Computed values

B33 NiZr [Cmcm], r²SCAN geometry, a < c < b setting; r²SCAN + Boltzmann transport with a constant mean free path (remark: this method missed its lab check; the lattice has imaginary phonons at 295 K in one or more functionals; a component's sign depends on the scattering that is assumed; the bands' parts of the mean Hall coefficient nearly cancel, so unequal scattering could change even its sign); ordinary low-field Hall coefficient R$_{H}$ for B ∥ a at 295 K (negative for electrons): 0.334 ×10⁻¹⁰ m³/C; ordinary Hall coefficient for B ∥ b and ω$_{cτ}$ ≪ 1 at 295 K (R$_{H}$ < 0 for electrons): 0.758 ×10⁻¹⁰ m³/C; ordinary Hall resistivity per unit field ρ$_{H}$/B at 295 K for weak B along c (negative for electron-like conduction): -1.88 ×10⁻¹⁰ m³/C; direction-averaged ordinary low-field Hall coefficient R$_{H}$ at 295 K (negative for electrons): -0.261 ×10⁻¹⁰ m³/C
Sc2Ni2In [P4/mbm], r2SCAN structure; r²SCAN + Boltzmann transport with a constant mean free path (remark: this method missed its lab check; so anisotropic that a polycrystal's value can lie far from the mean); ordinary low-field Hall coefficient R$_{H}$ for B ∥ a at 295 K (negative for electrons): -0.771 ×10⁻¹⁰ m³/C; ordinary Hall resistivity per unit field ρ$_{H}$/B at 295 K for weak B along c (negative for electron-like conduction): -10.2 ×10⁻¹⁰ m³/C; direction-averaged ordinary low-field Hall coefficient R$_{H}$ at 295 K (negative for electrons): -3.91 ×10⁻¹⁰ m³/C
B2 IrLu; PBEsol + Boltzmann transport with electron-phonon scattering (remark: the same calculation in r2SCAN missed its lab check on Hall coefficients for a constant mean free path; may not be converged); low-field ordinary Hall constant at 295 K (positive if hole-like): 6.08 ×10⁻¹⁰ m³/C; phonon-limited Hall mobility μ$_{H}$ at 295 K: 160 cm2/V·s
orthorhombic Sn$_{5}$Sr$_{3}$ [Cmcm], r2SCAN-optimized geometry with lattice parameters b < a < c; HSE06 + Boltzmann transport with a constant mean free path (remark: the same calculation in r2SCAN missed its lab check); ordinary low-field Hall coefficient R$_{H}$ for B ∥ a at 295 K (negative for electrons): 2.18 ×10⁻¹⁰ m³/C; ordinary Hall coefficient for B ∥ b and ω$_{cτ}$ ≪ 1 at 295 K (R$_{H}$ < 0 for electrons): 0.377 ×10⁻¹⁰ m³/C; ordinary Hall resistivity per unit field ρ$_{H}$/B at 295 K for weak B along c (negative for electron-like conduction): 0.844 ×10⁻¹⁰ m³/C; direction-averaged ordinary low-field Hall coefficient R$_{H}$ at 295 K (negative for electrons): 1.14 ×10⁻¹⁰ m³/C
L12 HfRh$_{3}$, geometry optimized at the r²SCAN level; r²SCAN + Boltzmann transport with a constant relaxation time (remark: this method missed its lab check on Hall coefficients for a constant mean free path); low-field ordinary Hall constant at 295 K (positive if hole-like): 1.93 ×10⁻¹⁰ m³/C
CaNi4B [P6/mmm], r2SCAN structure; LAK + Boltzmann transport with a constant relaxation time (remark: the same calculation in r2SCAN missed its lab check on Hall coefficients for a constant mean free path); ordinary low-field Hall coefficient R$_{H}$ for B ∥ a at 295 K (negative for electrons): -4.34 ×10⁻¹⁰ m³/C; ordinary Hall resistivity per unit field ρ$_{H}$/B at 295 K for weak B along c (negative for electron-like conduction): 0.544 ×10⁻¹⁰ m³/C; direction-averaged ordinary low-field Hall coefficient R$_{H}$ at 295 K (negative for electrons): -2.71 ×10⁻¹⁰ m³/C
π-Al$_{9}$FeMg$_{3}$Si$_{5}$, geometry optimized at the r²SCAN level; LAK + Boltzmann transport with a constant mean free path (remark: the same calculation in r2SCAN missed its lab check); ordinary low-field Hall coefficient R$_{H}$ for B ∥ a at 295 K (negative for electrons): 4.02 ×10⁻¹⁰ m³/C; ordinary Hall resistivity per unit field ρ$_{H}$/B at 295 K for weak B along c (negative for electron-like conduction): -6.24 ×10⁻¹⁰ m³/C; direction-averaged ordinary low-field Hall coefficient R$_{H}$ at 295 K (negative for electrons): 0.601 ×10⁻¹⁰ m³/C
orthorhombic ZrSi$_{2}$ (zirconium disilicide) [Cmcm], structure optimized with r2SCAN, axes chosen so that b > a > c; r²SCAN+SOC + Boltzmann transport with a constant relaxation time (remark: the same calculation in r2SCAN missed its lab check on Hall coefficients for a constant mean free path; a component's sign depends on the scattering that is assumed; so anisotropic that a polycrystal's value can lie far from the mean); ordinary low-field Hall coefficient R$_{H}$ for B ∥ a at 295 K (negative for electrons): -15.5 ×10⁻¹⁰ m³/C; ordinary Hall coefficient for B ∥ b and ω$_{cτ}$ ≪ 1 at 295 K (R$_{H}$ < 0 for electrons): -1.30 ×10⁻¹⁰ m³/C; ordinary Hall resistivity per unit field ρ$_{H}$/B at 295 K for weak B along c (negative for electron-like conduction): -19.3 ×10⁻¹⁰ m³/C; direction-averaged ordinary low-field Hall coefficient R$_{H}$ at 295 K (negative for electrons): -12.1 ×10⁻¹⁰ m³/C
CaCu5-type SrCu5 [P6/mmm], r2SCAN structure; PBEsol + Boltzmann transport with a constant relaxation time (remark: the same calculation in r2SCAN missed its lab check on Hall coefficients for a constant mean free path; a component's sign depends on the scattering that is assumed); ordinary low-field Hall coefficient R$_{H}$ for B ∥ a at 295 K (negative for electrons): 0.585 ×10⁻¹⁰ m³/C; ordinary Hall resistivity per unit field ρ$_{H}$/B at 295 K for weak B along c (negative for electron-like conduction): -2.64 ×10⁻¹⁰ m³/C; direction-averaged ordinary low-field Hall coefficient R$_{H}$ at 295 K (negative for electrons): -0.491 ×10⁻¹⁰ m³/C
hexagonal CaGeZn [P6$_{3}$/mmc], geometry optimized at the r²SCAN level; r²SCAN + Boltzmann transport with a constant mean free path (remark: this method missed its lab check; the mean Hall coefficient's sign depends on the scattering that is assumed; the bands' parts of the mean Hall coefficient nearly cancel, so unequal scattering could change even its sign); ordinary low-field Hall coefficient R$_{H}$ for B ∥ a at 295 K (negative for electrons): -112 ×10⁻¹⁰ m³/C; ordinary Hall resistivity per unit field ρ$_{H}$/B at 295 K for weak B along c (negative for electron-like conduction): 99.6 ×10⁻¹⁰ m³/C; direction-averaged ordinary low-field Hall coefficient R$_{H}$ at 295 K (negative for electrons): -41.2 ×10⁻¹⁰ m³/C
hexagonal NRe$_{3}$ [P-6m2], geometry optimized at the r²SCAN level; PBEsol + Boltzmann transport with a constant relaxation time (remark: the same calculation in r2SCAN missed its lab check on Hall coefficients for a constant mean free path); ordinary low-field Hall coefficient R$_{H}$ for B ∥ a at 295 K (negative for electrons): 0.017 ×10⁻¹⁰ m³/C; ordinary Hall resistivity per unit field ρ$_{H}$/B at 295 K for weak B along c (negative for electron-like conduction): -1.77 ×10⁻¹⁰ m³/C; direction-averaged ordinary low-field Hall coefficient R$_{H}$ at 295 K (negative for electrons): -0.579 ×10⁻¹⁰ m³/C
tetragonal H$_{2}$PdZr$_{2}$ [I4/mmm], geometry optimized at the r²SCAN level; PBEsol + Boltzmann transport with a constant relaxation time (remark: the same calculation in r2SCAN missed its lab check on Hall coefficients for a constant mean free path); ordinary low-field Hall coefficient R$_{H}$ for B ∥ a at 295 K (negative for electrons): -0.932 ×10⁻¹⁰ m³/C; ordinary Hall resistivity per unit field ρ$_{H}$/B at 295 K for weak B along c (negative for electron-like conduction): 0.482 ×10⁻¹⁰ m³/C; direction-averaged ordinary low-field Hall coefficient R$_{H}$ at 295 K (negative for electrons): -0.460 ×10⁻¹⁰ m³/C
hexagonal Ba$_{3}$CrN$_{3}$ [P6$_{3}$/m], geometry optimized at the r²SCAN level; HSE06 + Boltzmann transport with a constant relaxation time (remark: the same calculation in r2SCAN missed its lab check on Hall coefficients for a constant mean free path; the structure isn't fully relaxed; a component's sign depends on the scattering that is assumed; so anisotropic that a polycrystal's value can lie far from the mean; numerically unsure, as it hardly conducts in one direction); ordinary low-field Hall coefficient R$_{H}$ for B ∥ a at 295 K (negative for electrons): 16.2 ×10⁻¹⁰ m³/C; ordinary Hall resistivity per unit field ρ$_{H}$/B at 295 K for weak B along c (negative for electron-like conduction): 614 ×10⁻¹⁰ m³/C; direction-averaged ordinary low-field Hall coefficient R$_{H}$ at 295 K (negative for electrons): 215 ×10⁻¹⁰ m³/C
CsCl-type LaTl [Pm-3m], r2SCAN structure; r²SCAN+SOC + Boltzmann transport with a constant mean free path (remark: the same calculation in r2SCAN missed its lab check; the mean Hall coefficient's sign depends on the scattering that is assumed); low-field ordinary Hall constant at 295 K (positive if hole-like): 3.06 ×10⁻¹⁰ m³/C
B2 CaHg, geometry optimized at the r²SCAN level; PBEsol + Boltzmann transport with a constant mean free path (remark: the same calculation in r2SCAN missed its lab check; the mean Hall coefficient's sign depends on the scattering that is assumed); low-field ordinary Hall constant at 295 K (positive if hole-like): 0.446 ×10⁻¹⁰ m³/C
CrB-type ScSi [Cmcm], r2SCAN structure, axes c < a < b; LAK + Boltzmann transport with a constant relaxation time (remark: the same calculation in r2SCAN missed its lab check on Hall coefficients for a constant mean free path; so anisotropic that a polycrystal's value can lie far from the mean); ordinary low-field Hall coefficient R$_{H}$ for B ∥ a at 295 K (negative for electrons): 0.478 ×10⁻¹⁰ m³/C; ordinary Hall coefficient for B ∥ b and ω$_{cτ}$ ≪ 1 at 295 K (R$_{H}$ < 0 for electrons): 3.48 ×10⁻¹⁰ m³/C; ordinary Hall resistivity per unit field ρ$_{H}$/B at 295 K for weak B along c (negative for electron-like conduction): 7.57 ×10⁻¹⁰ m³/C; direction-averaged ordinary low-field Hall coefficient R$_{H}$ at 295 K (negative for electrons): 3.84 ×10⁻¹⁰ m³/C
tetragonal BaGe$_{3}$Rh [I4mm], geometry optimized at the r²SCAN level; LAK + Boltzmann transport with a constant mean free path (remark: the same calculation in r2SCAN missed its lab check; a component's sign depends on the scattering that is assumed); ordinary low-field Hall coefficient R$_{H}$ for B ∥ a at 295 K (negative for electrons): -0.961 ×10⁻¹⁰ m³/C; ordinary Hall resistivity per unit field ρ$_{H}$/B at 295 K for weak B along c (negative for electron-like conduction): 2.50 ×10⁻¹⁰ m³/C; direction-averaged ordinary low-field Hall coefficient R$_{H}$ at 295 K (negative for electrons): 0.191 ×10⁻¹⁰ m³/C
tetragonal Ni$_{2}$Ta [I4/mmm], geometry optimized at the r²SCAN level; r²SCAN+SOC + Boltzmann transport with a constant relaxation time (remark: the same calculation in r2SCAN missed its lab check on Hall coefficients for a constant mean free path; the lattice has imaginary phonons at 295 K in one or more functionals); ordinary low-field Hall coefficient R$_{H}$ for B ∥ a at 295 K (negative for electrons): 2.66 ×10⁻¹⁰ m³/C; ordinary Hall resistivity per unit field ρ$_{H}$/B at 295 K for weak B along c (negative for electron-like conduction): 2.17 ×10⁻¹⁰ m³/C; direction-averaged ordinary low-field Hall coefficient R$_{H}$ at 295 K (negative for electrons): 2.50 ×10⁻¹⁰ m³/C
hexagonal AlSn$_{3}$Zr$_{5}$ [P6$_{3}$/mcm], geometry optimized at the r²SCAN level; HSE06 + Boltzmann transport with a constant mean free path (remark: the same calculation in r2SCAN missed its lab check; so anisotropic that a polycrystal's value can lie far from the mean); ordinary low-field Hall coefficient R$_{H}$ for B ∥ a at 295 K (negative for electrons): -2.16 ×10⁻¹⁰ m³/C; ordinary Hall resistivity per unit field ρ$_{H}$/B at 295 K for weak B along c (negative for electron-like conduction): -0.730 ×10⁻¹⁰ m³/C; direction-averaged ordinary low-field Hall coefficient R$_{H}$ at 295 K (negative for electrons): -1.68 ×10⁻¹⁰ m³/C
tetragonal Ca$_{5}$CdCu$_{2}$ [I4/mcm], geometry optimized at the r²SCAN level; PBEsol + Boltzmann transport with a constant mean free path (remark: the same calculation in r2SCAN missed its lab check; a component's sign depends on the scattering that is assumed); ordinary low-field Hall coefficient R$_{H}$ for B ∥ a at 295 K (negative for electrons): -0.264 ×10⁻¹⁰ m³/C; ordinary Hall resistivity per unit field ρ$_{H}$/B at 295 K for weak B along c (negative for electron-like conduction): 0.290 ×10⁻¹⁰ m³/C; direction-averaged ordinary low-field Hall coefficient R$_{H}$ at 295 K (negative for electrons): -0.079 ×10⁻¹⁰ m³/C
hexagonal BaSn$_{3}$ [P6$_{3}$/mmc], geometry optimized at the r²SCAN level; r²SCAN+SOC + Boltzmann transport with a constant mean free path (remark: the same calculation in r2SCAN missed its lab check; so anisotropic that a polycrystal's value can lie far from the mean); ordinary low-field Hall coefficient R$_{H}$ for B ∥ a at 295 K (negative for electrons): -4.20 ×10⁻¹⁰ m³/C; ordinary Hall resistivity per unit field ρ$_{H}$/B at 295 K for weak B along c (negative for electron-like conduction): -18.4 ×10⁻¹⁰ m³/C; direction-averaged ordinary low-field Hall coefficient R$_{H}$ at 295 K (negative for electrons): -8.93 ×10⁻¹⁰ m³/C
SrPd2Ge2 [I4/mmm], r2SCAN structure; r²SCAN+SOC + Boltzmann transport with a constant relaxation time (remark: the same calculation in r2SCAN missed its lab check on Hall coefficients for a constant mean free path); ordinary low-field Hall coefficient R$_{H}$ for B ∥ a at 295 K (negative for electrons): 1.77 ×10⁻¹⁰ m³/C; ordinary Hall resistivity per unit field ρ$_{H}$/B at 295 K for weak B along c (negative for electron-like conduction): -0.094 ×10⁻¹⁰ m³/C; direction-averaged ordinary low-field Hall coefficient R$_{H}$ at 295 K (negative for electrons): 1.15 ×10⁻¹⁰ m³/C
SrPdCd2 [Cmcm], r2SCAN structure, axes a < c < b; PBEsol + Boltzmann transport with a constant mean free path (remark: the same calculation in r2SCAN missed its lab check; the mean Hall coefficient's sign depends on the scattering that is assumed; so anisotropic that a polycrystal's value can lie far from the mean); ordinary low-field Hall coefficient R$_{H}$ for B ∥ a at 295 K (negative for electrons): -0.472 ×10⁻¹⁰ m³/C; ordinary Hall coefficient for B ∥ b and ω$_{cτ}$ ≪ 1 at 295 K (R$_{H}$ < 0 for electrons): -0.781 ×10⁻¹⁰ m³/C; ordinary Hall resistivity per unit field ρ$_{H}$/B at 295 K for weak B along c (negative for electron-like conduction): 0.391 ×10⁻¹⁰ m³/C; direction-averaged ordinary low-field Hall coefficient R$_{H}$ at 295 K (negative for electrons): -0.287 ×10⁻¹⁰ m³/C
cubic Pb$_{3}$Y [Pm-3m], geometry optimized at the r²SCAN level; LAK + Boltzmann transport with a constant relaxation time (remark: the same calculation in r2SCAN missed its lab check on Hall coefficients for a constant mean free path); low-field ordinary Hall constant at 295 K (positive if hole-like): 0.430 ×10⁻¹⁰ m³/C
monoclinic TaSe$_{3}$ (tantalum triselenide) [P2$_{1}$/m], r2SCAN-optimized geometry with lattice parameters b < a < c; r²SCAN + Boltzmann transport with a constant mean free path (remark: this method missed its lab check; without dispersion, so weakly bound layers or chains may lie too far apart; the mean Hall coefficient's sign depends on the scattering that is assumed; so anisotropic that a polycrystal's value can lie far from the mean); direction-averaged ordinary low-field Hall coefficient R$_{H}$ at 295 K (negative for electrons): 54.8 ×10⁻¹⁰ m³/C
cubic CRu$_{3}$Sc [Pm-3m], geometry optimized at the r²SCAN level; r²SCAN + Boltzmann transport with a constant relaxation time (remark: this method missed its lab check on Hall coefficients for a constant mean free path); low-field ordinary Hall constant at 295 K (positive if hole-like): 2.01 ×10⁻¹⁰ m³/C
orthorhombic Ag$_{3}$Ga$_{8}$Y$_{3}$ [Immm], structure optimized with r2SCAN, axes chosen so that c > b > a; PBEsol + Boltzmann transport with a constant relaxation time (remark: the same calculation in r2SCAN missed its lab check on Hall coefficients for a constant mean free path); ordinary low-field Hall coefficient R$_{H}$ for B ∥ a at 295 K (negative for electrons): -15.5 ×10⁻¹⁰ m³/C; ordinary Hall coefficient for B ∥ b and ω$_{cτ}$ ≪ 1 at 295 K (R$_{H}$ < 0 for electrons): -5.38 ×10⁻¹⁰ m³/C; ordinary Hall resistivity per unit field ρ$_{H}$/B at 295 K for weak B along c (negative for electron-like conduction): -15.3 ×10⁻¹⁰ m³/C; direction-averaged ordinary low-field Hall coefficient R$_{H}$ at 295 K (negative for electrons): -12.1 ×10⁻¹⁰ m³/C
RhSn2 [I4/mcm], r2SCAN structure; r²SCAN+SOC + Boltzmann transport with a constant mean free path (remark: the same calculation in r2SCAN missed its lab check); ordinary low-field Hall coefficient R$_{H}$ for B ∥ a at 295 K (negative for electrons): 2.44 ×10⁻¹⁰ m³/C; ordinary Hall resistivity per unit field ρ$_{H}$/B at 295 K for weak B along c (negative for electron-like conduction): -0.001 ×10⁻¹⁰ m³/C; direction-averaged ordinary low-field Hall coefficient R$_{H}$ at 295 K (negative for electrons): 1.62 ×10⁻¹⁰ m³/C
hexagonal AuGaZr [P-6m2], geometry optimized at the r²SCAN level; r²SCAN+SOC + Boltzmann transport with a constant relaxation time (remark: the same calculation in r2SCAN missed its lab check on Hall coefficients for a constant mean free path; the mean Hall coefficient's sign depends on the scattering that is assumed); ordinary low-field Hall coefficient R$_{H}$ for B ∥ a at 295 K (negative for electrons): 19.0 ×10⁻¹⁰ m³/C; ordinary Hall resistivity per unit field ρ$_{H}$/B at 295 K for weak B along c (negative for electron-like conduction): 46.0 ×10⁻¹⁰ m³/C; direction-averaged ordinary low-field Hall coefficient R$_{H}$ at 295 K (negative for electrons): 28.0 ×10⁻¹⁰ m³/C
A7 elemental phosphorus; RPBE + Boltzmann transport with electron-phonon scattering (remark: the same calculation in r2SCAN missed its lab check on Hall coefficients for a constant mean free path; without dispersion, so weakly bound layers or chains may lie too far apart); ordinary low-field Hall coefficient R$_{H}$ for B ∥ a at 295 K (negative for electrons): 27.6 ×10⁻¹⁰ m³/C; ordinary Hall resistivity per unit field ρ$_{H}$/B at 295 K for weak B along c (negative for electron-like conduction): 12.1 ×10⁻¹⁰ m³/C; direction-averaged ordinary low-field Hall coefficient R$_{H}$ at 295 K (negative for electrons): 22.5 ×10⁻¹⁰ m³/C; Hall mobility μ$_{H}$ limited by electron-phonon scattering (T = 295 K, from orientationally averaged quantities): 44 cm2/V·s
orthorhombic AuCaSn [Imm2], structure optimized with r2SCAN, axes chosen so that c > b > a; HSE06 + Boltzmann transport with a constant relaxation time (remark: the same calculation in r2SCAN missed its lab check on Hall coefficients for a constant mean free path; a component's sign depends on the scattering that is assumed; so anisotropic that a polycrystal's value can lie far from the mean); ordinary low-field Hall coefficient R$_{H}$ for B ∥ a at 295 K (negative for electrons): 3.37 ×10⁻¹⁰ m³/C; ordinary Hall coefficient for B ∥ b and ω$_{cτ}$ ≪ 1 at 295 K (R$_{H}$ < 0 for electrons): 32.4 ×10⁻¹⁰ m³/C; ordinary Hall resistivity per unit field ρ$_{H}$/B at 295 K for weak B along c (negative for electron-like conduction): 1.88 ×10⁻¹⁰ m³/C; direction-averaged ordinary low-field Hall coefficient R$_{H}$ at 295 K (negative for electrons): 12.5 ×10⁻¹⁰ m³/C
Pt13In9 [C2/m], r2SCAN structure, axes b < c < a; r²SCAN+SOC + Boltzmann transport with a constant relaxation time (remark: the same calculation in r2SCAN missed its lab check on Hall coefficients for a constant mean free path; the mean Hall coefficient's sign depends on the scattering that is assumed); direction-averaged ordinary low-field Hall coefficient R$_{H}$ at 295 K (negative for electrons): 0.838 ×10⁻¹⁰ m³/C